compound; space group; case; method; remark; result
C2NZr6; P-31m, No. 162; -; r2SCAN+SOC; -; DOS near E_F (about ±0.4 eV) 0.757 states/eV per atom
yttrium platinum sulfide (Y5PtS4); I4/mmm, No. 139; -; HSE12s; -; DOS near E_F (about ±0.4 eV) 0.439 states/eV per atom
lanthanum telluride (La4Te7); Cmm2, No. 35; iodine-for-tellurium substitution (5-fold site), sublattice concentration 1/21; PBEsol; -; DOS near E_F (about ±0.4 eV) 0.190 states/eV per atom
vanadium nitride (V3N2); R-3c, No. 167; neutral missing vanadium atom, periodic cell with 40 atoms; BEEF-vdW; -; DOS near E_F (about ±0.4 eV) 0.636 states/eV per atom
aluminum niobium carbide (Al4Nb3C6); R-3m, No. 166; -; r2SCAN+SOC; -; DOS near E_F (about ±0.4 eV) 0.229 states/eV per atom
Sc-Au-Zn compound ScAuZn; P-62m, No. 189; -; AM05; -; DOS near E_F (about ±0.4 eV) 0.669 states/eV per atom
Cr-Rh-Ga compound CrRh6Ga; P4/mmm, No. 123; neutral gallium-on-rhodium antisite (next to 4 Ga and 8 Rh), periodic cell with 32 atoms; r²SCAN; -; "DOS near E_F (about ±0.4 eV) 0.886 states/eV per atom; spin polarisation in the vicinity of the Fermi level 18.65 %; total spin moment m_s of the cell 4.633 μB; largest local magnetic moment (spin contribution) 2.350 μB"
Mg-Au-Ag compound Mg3AuAg2; P-3m1, No. 164; neutral missing magnesium atom (next to 7 Ag and 1 Au), periodic cell with 36 atoms; r²SCAN; -; DOS near E_F (about ±0.4 eV) 0.269 states/eV per atom
Zr-Pd-Zn-Al compound Zr3Pd3Zn2Al; Cm, No. 8; -; r2SCAN+SOC; -; DOS near E_F (about ±0.4 eV) 0.620 states/eV per atom
W-Pt compound WPt2; Immm, No. 71; yttrium-for-platinum substitution, sublattice concentration 1/18; PBEsol; -; DOS near E_F (about ±0.4 eV) 0.594 states/eV per atom
Mg2Rh; I4/mmm; neutral Mg vacancy, 27-atom cell; LDA; -; DOS near E_F (about ±0.4 eV) 0.382 states/eV per atom
Co2AlSi2; P-3m1; Pd substituting for Al, 1 in 6; r²SCAN; -; DOS near E_F (about ±0.4 eV) 0.429 states/eV per atom
Pt-Cu-Al compound PtCuAl6; P4/mmm, No. 123; neutral aluminum-on-platinum antisite, periodic cell with 32 atoms; LDA; -; DOS near E_F (about ±0.4 eV) 0.314 states/eV per atom
Rh-Cu compound RhCu7; Fm-3m, No. 225; -; optB88-vdW; doubtful: the k-mesh, or the interpolation on it, may be too coarse; DOS near E_F (about ±0.4 eV) 0.486 states/eV per atom
zirconium bismuth antimonide (Zr6BiSb); Pm-3, No. 200; tin-for-antimony substitution, sublattice concentration 1/8; SOGGA; -; DOS near E_F (about ±0.4 eV) 1.334 states/eV per atom
Hf2Se4TaTe2; P3m1, No. 156; neutral missing selenium atom (site 2 of 4), periodic cell with 36 atoms; r2SCAN+D3(BJ); -; DOS near E_F (about ±0.4 eV) 0.407 states/eV per atom
Y-Ir-Ga compound Y3Ir2Ga9; C2/m, No. 12; neutral oxygen in an interstitial position, periodic cell with 28 atoms; r²SCAN; -; DOS near E_F (about ±0.4 eV) 0.245 states/eV per atom
lanthanum gold gallium silicide (La2Au4GaSi3); P-4m2, No. 115; neutral missing gold atom (site 3 of 3), periodic cell with 30 atoms; HISS; -; DOS near E_F (about ±0.4 eV) 0.307 states/eV per atom
Mg2Pt2ZnIn; P-4m2; -; r²SCAN; doubtful; "DOS near E_F (about ±0.4 eV) 0.386 states/eV per atom; formation energy referenced to the F-43m phases of MgPtIn and MgPtZn 25.34 meV per atom"
V6Cr5Al; C2/m; -; HSE06; -; DOS near E_F (about ±0.4 eV) 0.624 states/eV per atom
Zr-Pd-In compound ZrPdIn2; P4/mmm, No. 123; gallium-for-indium substitution, sublattice concentration 1/16; r²SCAN; -; DOS near E_F (about ±0.4 eV) 0.416 states/eV per atom
Fe3Si; Fm-3m; Ni substituting for Si, 1 in 8; r2SCAN+rVV10; -; "DOS near E_F (about ±0.4 eV) 0.766 states/eV per atom; spin polarisation in the vicinity of the Fermi level -46.91 %; total spin moment m_s of the cell 55.38 μB; largest local magnetic moment (spin contribution) 2.638 μB"
Sc-Pd-Au-Ga compound Sc4Pd2AuGa; R-3m, No. 166; zinc-for-gallium substitution, sublattice concentration 1/4; HSE06; -; DOS near E_F (about ±0.4 eV) 0.496 states/eV per atom
chromium hafnium arsenide (CrHfAs2); P-3m1, No. 164; vanadium-for-hafnium substitution, sublattice concentration 1/8; r²SCAN; -; "DOS near E_F (about ±0.4 eV) 0.428 states/eV per atom; spin polarisation in the vicinity of the Fermi level 0.42 %; total spin moment m_s of the cell 1.68 μB; largest local magnetic moment (spin contribution) 3.129 μB"
La-Ag-Cu-Al compound La2Ag3CuAl4; C222, No. 21; strontium-for-lanthanum substitution, sublattice concentration 1/6; HSEsol; -; DOS near E_F (about ±0.4 eV) 0.461 states/eV per atom
C2HfN2Zr3; C2/m, No. 12; -; PBEsol; -; DOS near E_F (about ±0.4 eV) 0.272 states/eV per atom
sodium copper selenide (NaCu4Se4); P-3m1, No. 164; -; SCAN; -; DOS near E_F (about ±0.4 eV) 0.281 states/eV per atom
Mg-Ni compound Mg5Ni; P-62m, No. 189; cobalt-for-nickel substitution, sublattice concentration 1/6; PBEsol+SOC; -; "DOS near E_F (about ±0.4 eV) 0.506 states/eV per atom; largest local magnetic moment (spin contribution) 0.954 μB; maximum absolute site-resolved orbital moment m_orb 0.129 μB"
In-Bi compound InBi2; P6/mmm, No. 191; -; r2SCAN+rVV10; doubtful; DOS near E_F (about ±0.4 eV) 0.520 states/eV per atom
C3SiTi8; R-3m, No. 166; hafnium-for-titanium substitution (3-fold site), sublattice concentration 1/16; PBEsol; -; DOS near E_F (about ±0.4 eV) 0.681 states/eV per atom
scandium cobalt arsenide (Sc5Co2As); Fmmm, No. 69; -; r²SCAN; -; DOS near E_F (about ±0.4 eV) 0.952 states/eV per atom
lanthanum nickel iridium germanide (La2Ni3IrGe4); P4mm, No. 99; neutral germanium-on-nickel antisite (5-fold site), periodic cell with 30 atoms; r2SCAN+rVV10; -; DOS near E_F (about ±0.4 eV) 0.595 states/eV per atom